First-principles data

Br2 Cl2 Ti1 [C2, no. 5] by HSE06 (remark: doubtful: it includes the strain energy of another functional's geometry) → alloy formation enthalpy from the C2/c parent compounds TiCl4 and TiBr4 1.497 meV/atom